{"compound": "Ca₂Mg₃Ga", "space_group": "R-3m", "method": "DFT-r2SCAN", "imaginary dielectric function ε_2 (interband only) at 3 eV": 6.4, "imaginary dielectric function ε_2 (interband only) at 5 eV": 2.9}
{"compound": "Co₅Ni", "space_group": "P-62m", "method": "DFT-r2SCAN", "imaginary dielectric function ε_2 (interband only) at 3 eV": 14, "imaginary dielectric function ε_2 (interband only) at 5 eV": 4.2}